Simulation summary

At the r2SCAN level, Rb2NpO4 in I4/mmm shows a net magnetization of 0.00 Bohr magnetons per atom.
According to r²SCAN+rVV10, K2CaPaSe4 in P2/m has a net magnetization of 0.00 Bohr magnetons per atom.
At the r2SCAN level, Pa4VO10 in R-3m shows a net magnetization of 0.05 Bohr magnetons per atom.
According to r2SCAN, La2ZrFe9 in R-3m has a net magnetization of 1.67 Bohr magnetons per atom.
According to r²SCAN+U+rVV10, LiVH4P4O14 in P-1 has a net magnetization of 0.00 Bohr magnetons per atom.
At the r²SCAN+U level, Ba7Cr(BO3)6 in P-1 shows a net magnetization of 0.06 Bohr magnetons per atom.
At the r2SCAN level, Rb2NiPu3O12 in R-3m shows a net magnetization of 0.33 Bohr magnetons per atom.
According to r2SCAN, Sc6AuAl3 in P21/m has a net magnetization of 0.11 Bohr magnetons per atom.